Simulation summary

With rev-vdW-DF2, we obtain for trigonal NaHf3Te6 [P-3m1, #164] an energy of formation of -0.83 eV per atom. With r²SCAN, we obtain for LiPr2Ir2 [Immm] an energy of formation of -0.57 eV per atom.